Computed values

## cassiterite (tin(IV) oxide)
DFT-PBE results
elastic Debye temperature: 508.5 K
measured: Debye temperature = 570 K